First-principles data

bare GaN(10-10), ordered monolayer of the phosphonic acid C11H25O4P (R-PO(OH)2 → RPO3H* + H*, R = 11-hydroxyundecyl, H* on a surface anion), 3.04 molecules per nm², 1 per cell | rev-vdW-DF2 (remark: this kind of calculation missed its lab check; such changes were mostly too negative; protons moved, so the layer isn't quite the equation's product) | work function change upon coating (vacuum level shift, no band bending) 0.58 eV
amorphous InGaZnO_x (In/Ga/Zn molar ratio 1/2/1), O atom (bonded to 2 Ga and 1 Zn; 3.11 Å from the defect) at an O vacancy with one H 3.5 Å away (charge -1; as H on metal; the missing O was bonded to 1 In and 2 Ga; the metals nearest to the vacant site are In at 1.5 Å, Ga at 1.7 Å, In at 2.6 Å, Ga at 2.9 Å and Ga at 3.2 Å) | r2SCAN (remark: such values missed their lab check; a learned potential made the glass; metals trap two of the electrons, and in HSE06 such forms are almost never as stable as charge +1) | C_Q(¹⁷O) 4.05 MHz | EFG asymmetry parameter η 0.86
LaCl₃ in its bulk form (space group P63/m), etch reaction LaCl3(s) + 2 N2H4(g) → LaCl3(N2H4)2(g) | HSE06-D3(BJ)//r²SCAN+rVV10 (remark: only r2SCAN+rVV10 has a lab check's verdict) | overall ΔE per removed atom 1.15 eV
the reaction AlF3* → AlF2* + F* on Al-terminated D023-ZrAl3(110) | harmonic transition-state theory on rev-vdW-DF2 (remark: this method missed its lab check on barriers) | log10 k_fwd (s⁻¹) at 200 °C 7.6 | log10 k_fwd (s⁻¹) at 300 °C 8.6 | log10 k_fwd (s⁻¹) at 400 °C 9.3 | log10 of the reverse rate coefficient in s⁻¹ per surface site at 300 °C, for unit coverages of the reacting species 10.6 | log10 of the reactive sticking coefficient at 300 °C 0.0
In-Zn-O in the amorphous phase (In:Zn at. ratio 1:2), O atom (bonded to 3 In; 3.58 Å from the defect) at an O vacancy holding one H (charge -1; as H on metal; the missing O was bonded to 2 In and 2 Zn; nearest metals Zn at 1.9 Å, In at 2.1 Å, Zn at 2.4 Å, In at 2.5 Å and Zn at 2.9 Å) | r2SCAN (remark: not checked against measurements; a learned potential made the glass; it may ionize in a larger cell; metals trap two of the electrons, and in HSE06 such forms are almost never as stable as charge +1; includes a lasting rearrangement of the glass; without the cell's charged background, about 0.2 eV higher per unit of positive charge; with the core hole its sign may differ) | initial-state ΔBE(O 1s) vs. the O mean in the defect-free film -0.46 eV | initial-state ΔBE(O 1s) vs. the same atom without the defect 0.01 eV
monoclinic ZrO2 (space group P21/c), Cr on Zr's site, charge +1, spin 1/2, about C1 symmetry, nucleus: Zr with 7 O at 2.03 to 2.30 Å, 3.13 Å from the atom with the most spin | DD-PBE0 on HSE06 geometries | spin density integrated over the atom's Voronoi cell 0.005 electrons
gas-phase abstraction reaction of GeCl₂ with GeH₃ to give GeCl and GeH₃Cl | r²SCAN-D4//ωB97X-D3(BJ) | enthalpy change of the reaction at 298 K 7.8 kJ mol⁻¹
the gas-phase oxidative addition MoHCp(CO)2 + SiH2Cl2 → MoH(SiH2Cl)CpCl(CO)2 | ωB97X-D3(BJ) | Si···Cl distance for the cleaved bond in the product 2.66 angstrom | MBO of the broken Si–Cl bond in the product 0.25 | length of the newly formed Mo–Si bond in the product 2.50 angstrom | Mayer's bond order for the new molybdenum-silicon bond in the reaction product 0.69 | length of the newly formed Mo–Cl bond in the product 2.47 angstrom | Mayer's bond order for the new molybdenum-chlorine bond in the reaction product 0.80
Ga-Zn-O in the amorphous phase (Ga:Zn at. ratio 5:1), O atom (bonded to 3 Ga; 3.23 Å from the defect) at an O vacancy (charge 0; the missing O was bonded to 3 Ga; nearest metals Ga at 1.4 Å, Ga at 1.6 Å, Ga at 2.6 Å, Ga at 3.3 Å and Ga at 3.3 Å) | r2SCAN (remark: such values missed their lab check; a learned potential made the glass; includes a lasting rearrangement of the glass) | C_Q(¹⁷O) 5.53 MHz | EFG asymmetry parameter η 0.57
zinc-blende Si₀.₅Ge₀.₅ (space group F-43m), S substituting for Si (SSi), an ordered alloy, charge +1, spin 1/2, about Td symmetry, nucleus: Ge with 4 Si at 2.40 Å, 7.75 Å from the atom with the most spin, mean of 12 alike | HSE06 (remark: the isotropic part lacks core polarization) | ⁷³Ge principal hyperfine coupling constant of smallest magnitude -1.85 MHz | ⁷³Ge hyperfine principal value A_2 (ordered by magnitude) -1.99 MHz | germanium-73 hyperfine interaction along the principal axis of strongest coupling -2.23 MHz
In-Ga-O in the amorphous phase (In:Ga at. ratio 1:5), Ga atom (with a share of the trapped electrons; neighbours O at 1.93, 1.96 and 2.00 Å; nearest metal Ga at 2.62 Å; 1.3 Å from the defect) at an O vacancy (charge 0; the missing O was bonded to 1 In and 2 Ga; nearest metals Ga at 1.3 Å, Ga at 1.4 Å, In at 2.6 Å, Ga at 3.3 Å and In at 3.7 Å) | LAK ΔSCF on r²SCAN geometries (remark: not checked against measurements; a learned potential made the glass) | gallium 2p core-level binding energy minus its mean value in the film without defects -0.25 eV
amorphous InGaZnO_x (In/Ga/Zn molar ratio 1/1/4), Zn atom (bonded to 4 O; to 5 O without the defect; 2.33 Å from the defect) at interstitial H (charge +1; as a hydroxyl; nearest metals Zn at 2.3 Å, Ga at 2.4 Å, Zn at 2.5 Å, Ga at 2.6 Å and Zn at 3.1 Å) | r2SCAN (remark: not checked against measurements; a learned potential made the glass; includes a lasting rearrangement of the glass; without the cell's charged background, about 0.2 eV higher per unit of positive charge; with the core hole its sign may differ) | initial-state ΔBE(Zn 1s) vs. the Zn mean in the defect-free film 0.11 eV | initial-state ΔBE(Zn 1s) vs. the same atom without the defect 0.20 eV
OH adsorbed on Al/Rh-terminated RhAl(110) precovered with 5.9 Al(CH3) per nm², 1.01 nm² cell | rev-vdW-DF2 (remark: this method missed its lab check on clean surfaces; the surface itself rearranges) | formation energy ΔE_f with respect to gaseous H₂O and H₂ -0.62 eV | change in E_ads with respect to the pristine surface (positive = less strongly bound) 0.06 eV
Si₃N₄ (amorphous, surface NH₂: 4.3 nm⁻², surface NH: 4.3 nm⁻²), etch step (*N)3SiF + HF(g) + HF(g) → (*N)2SiF2 + *NH + HF(g) (HF breaking the Si-N back bond, with a second HF as the proton's relay), at the Si that starts bonded to F at 1.61, N at 1.74, N at 1.74 and N at 1.75 Å, whose 1.74 Å bond breaks, 1.16 nm² cell | HSE06-D3(BJ)//r²SCAN+rVV10 (remark: not checked against measurements; its edge-sharing tetrahedra may be unusually reactive; one patch of a glass that a learned potential made; one site of one small amorphous model; the surface is metastable, as it has a lower form) | ΔE (separated reactants → separated products) -1.06 eV | energy change on forming the adsorbed products from the separated reactants -1.45 eV | desorption energy of the gas-phase product 0.39 eV
lone Ti adatom at a square-microfaceted A step on Ag(111) | transition-state theory on r²SCAN+rVV10 (remark: this method missed its lab check on barriers; the adatom is metastable, as it's lower once it enters or rearranges the surface) | rate constant k(25 °C) per path for descent of the step by hopping 65 s⁻¹ | rate constant k(100 °C) per path for descent of the step by hopping 8300 s⁻¹ | rate constant k(250 °C) per path for descent of the step by hopping 2.1e+06 s⁻¹ | rate constant k(400 °C) per path for descent of the step by hopping 4.5e+07 s⁻¹
rock-salt MgO, pair made of B substituting for Mg and B substituting for Mg (BMg–BMg), charge -1, C2v symmetry, local vibrational mode: the 2nd highest of 5, shared by the defect's B and B | r2SCAN | KE(B)/KE(mode) for one of the defect's two B atoms 0.34 | E_kin(atom)/E_kin(mode) for the other of the two B atoms in the defect 0.33 | proportion of the vibrational mode's kinetic energy carried by an O neighbour 1.45 Å away from the B of the defect (greater share of 2 such neighbours) 0.14 | fraction of the mode's kinetic energy on an O atom 1.45 Å from the defect's B (smaller fraction of 2 such atoms) 0.13 | angle between ⟨100⟩ and the displacement of one of the two B atoms in the defect 1 deg
monoclinic HfO₂, pair made of interstitial H and S substituting for O (Hᵢ–S_O), on the O site with 3 Hf neighbours at a mean 2.08 Å, net spin 0 μB at charge +3 and 1 μB at charge +2 | DD-r²SCAN (remark: it has rearranged away from the named sites; a lower electronic state was found; one charge is never the lowest (negative U); such values missed their lab check) | emission linewidth at 0 K for electron capture by the +3 charge state 0.62 eV
ZB InP, pair made of a vacant P site and S substituting for P (VP–SP), charge +1, spin 1/2, about C1 symmetry, nucleus: In with 3 P at 2.56 to 2.60 Å and 1 In at 3.22 Å, with the most spin | HSE06 (remark: this charge is never the stable one) | spin density integrated over the atom's Voronoi cell 0.271 electrons | l = 0 projected spin population in the atom's PAW sphere 0.075 electrons | PAW-sphere p spin population of the atom 0.151 electrons | N_d↑ − N_d↓ in the atom's PAW sphere 0.005 electrons
gaseous BMe2(CH2Ph), name: (benzyl)dimethylborane | G0W0@ωB97X-D3(BJ)//ωB97X-D3(BJ) (remark: not checked against measurements) | ionization energy of occupied level 17, counted from the highest, degenerate levels grouped 21.8 eV | ionization energy of occupied level 18, counted from the highest, degenerate levels grouped 22.9 eV | ionization energy of occupied level 19, counted from the highest, degenerate levels grouped 23.4 eV | ionization energy of occupied level 20, counted from the highest, degenerate levels grouped 24.1 eV | ionization energy of occupied level 21, counted from the highest, degenerate levels grouped 26.3 eV
reaction Ni(CH2CHCH2)(Cp)* → Ni(CH2CHCH)(Cp)* + H* on Ni-terminated δ-Ni2Si(100) (axes b < a < c) precovered with 5.7 CH3 per nm², 1.05 nm² cell | RPBE//rev-vdW-DF2 (remark: the layer rearranges into a higher form than its reference, and a lower one may exist) | transition-state energy relative to the gas-phase reactant 2.39 eV
amorphous-phase La₂Si₂O₇, reaction La-O + CH3OH → La-OCH3 + H-O of one molecule with one La-O bond, at one 2.16 Å bond picked for a low transition state and for a low product, with the attacked La bonded to 6 O, and the leaving O to 3 La at angles of 127° and 138° to the bond, with the molecule beside it, before it reacts | r²SCAN+rVV10 (remark: a learned potential made the glass; other bonds change too; the starting state may be no true minimum) | Bader charge on the attacked La atom 2.19 e | Bader charge of the leaving oxygen -1.31 e | Bader charge q of the O from the incoming molecule -1.25 e | QTAIM charge of the transferred H atom 0.66 e
reaction Ni(Me-amd)2(g) + 2 Al(CH3)3(g) → NiAl(s) + Al(Me-amd)(CH3)2(g) + CH3NC(CH3)NCH2(g) + 1/2 H2(g) + 4 CH3(g), Me-amd: N,N'-dimethylacetamidinate | RPBE//rev-vdW-DF2 (remark: this method missed its lab check, putting depositions too far uphill) | ZPE-uncorrected reaction energy (electronic energies only) 4.33 eV | Δ_rG at 200 °C, p_i = 1 bar for every gas 1.65 eV | Δ_rG at 300 °C, p_i = 1 bar for every gas 1.19 eV | Δ_rG at 400 °C, p_i = 1 bar for every gas 0.73 eV
zinc blende AlN with Mg on 4.17% of the cation sites and Ge on 4.17% of the cation sites, stress-free, one quasi-random Al44Mg2Ge2N48 cell | r²SCAN+rVV10 | effective coordination number of nitrogen 4.0 | mean bond length of nitrogen atoms 1.893 angstrom
the gas-phase insertion RuF5 + SiF2 → Ru(SiF3)F4 | CCSD(T)//ωB97X-D3(BJ) (remark: the same calculation in ωB97M-V missed its lab check on transition metals' reaction enthalpies; a species has a lower, rearranged form) | enthalpy change of the reaction at 298 K -431.1 kJ mol⁻¹
vacuum-separated ZrO₂ (111) slab containing 6 cation planes and constructed from the non-centrosymmetric orthorhombic structure (space group Pca2_1), polar axis c, with 1 × (OH⁻ added on the positive face and H⁺ added on the negative face), doped with 2 Gd for Zr and 1 O vacancy per 46 Å² cell, dopants in the middle layers | r²SCAN+rVV10 (remark: not checked against measurements; the doped film is only metastable) | effective coordination number averaged over Gd sites 7.7 | ⟨d_bond⟩ of Gd 2.354 angstrom | avg. Gd partial charge (Bader) 2.13 e | shortest Gd–Gd distance 3.67 angstrom | distance from the O vacancy to the nearest Gd atom 3.47 angstrom | average bond vector change in regions remote from the dopants 0.14 angstrom
gaseous Si(vinyl)Cl, name: chloro(vinyl)silicon | binary-encounter-Bethe (BEB) theory on G0W0 levels//ωB97X-D3(BJ) (remark: this method missed its lab check) | peak electron-impact total ionization cross section (TICS) 12.3 Å²
InGaZnO₄ quenched into the amorphous state at 3 K ps⁻¹, O atom (neighbours Zn at 1.85 Å (which has 4 O), Zn at 1.92 Å (5 O), Zn at 2.07 Å (4 O), In at 2.13 Å (5 O)), defect-free, quenched sample 6, 1 eV broadening, energy scale calibrated to ZnO's measured peak | r²SCAN with half a core hole (remark: not checked against measurements; a learned potential made the glass) | cross section at the 1st of 2 maxima in the O K-edge NEXAFS spectrum 0.89 Mb | σ_peak (O K-edge, 2nd of 2 peaks) 0.94 Mb
silicon-rich a-SiN:H ([H] = 13 at.%, cell composition Si₅₂N₅₆H₁₆), reaction Si-H + HCl → Si-Cl + H2 of one molecule with one Si-H bond, at one 1.49 Å bond picked as typical, with the attacked Si bonded to 1 H, 1 N and 2 Si, and the leaving H to 1 Si | rev-vdW-DF2 on r²SCAN+rVV10 geometries (remark: the same calculation in r2SCAN+rVV10 missed its lab check on reaction energies; the glass is a bond-switching model) | reaction energy (relative to the gas-phase molecule and pristine glass, by-product in the gas phase, negative if exothermic) -0.21 eV
gaseous RuH2Cl, name: chlorodihydridoruthenium | G0W0@ωB97X-D3(BJ)//ωB97X-D3(BJ) (remark: not checked against measurements; a species has a lower, rearranged form) | ionization energy of occupied level 13, counted from the highest, degenerate levels grouped 13.0 eV | ionization energy of occupied level 14, counted from the highest, degenerate levels grouped 24.1 eV
amorphous In-Ga oxide (In:Ga = 3:1), O atom (of a hydroxyl; neighbours In at 2.21 Å (which has 5 O), In at 2.24 Å (6 O), In at 2.25 Å (6 O); H at 0.970 Å; 0.97 Å from the defect) at an O vacancy holding two H (charge +2; as one H on metal and a hydroxyl; the missing O was bonded to 3 In and 1 Ga; nearest metals In at 2.1 Å, Ga at 2.2 Å, In at 2.2 Å, In at 2.5 Å and In at 3.4 Å) | r2SCAN (remark: not checked against measurements; a learned potential made the glass; without the cell's charged background, about 0.2 eV higher per unit of positive charge; with the core hole its sign may differ) | initial-state ΔBE(O 1s) vs. the O mean in the defect-free film 1.42 eV | initial-state ΔBE(O 1s) vs. the same atom without the defect 2.05 eV
hexagonal La₂O₃ (space group P-3m1), pair made of Y substituting for La and Sr substituting for La (YLa–SrLa), charge 0, spin 1/2, about C1 symmetry, nucleus: O with 1 Y at 2.42 Å, 1 O at 2.49 Å, 3 La at 2.66 to 2.93 Å and 1 Sr at 2.72 Å, with the most spin | HSE06 (remark: a lower, rearranged state exists) | PAW-sphere p spin population of the atom 0.494 electrons
the aqueous cleavage of the Si-O bond of Si(CH3)(OH)2-OSiH3 (a cluster model of a low-k organosilicate) by F⁻, 4 further explicit waters, etchant at 1 mol/L, associative path | ωB97M-V/SMD//B3LYP-D4 (remark: this method missed its lab check) | activation free energy at 25 °C (largest rise from the reactants or any earlier minimum) 61.0 kJ mol⁻¹ | decadic logarithm of the Eyring–Polanyi rate per bond in s⁻¹ at 25 °C with etchant at 1 mol dm⁻³ 2.1 | Eyring log(k_2/M⁻¹ s⁻¹) per bond at 25 °C and infinite dilution 2.1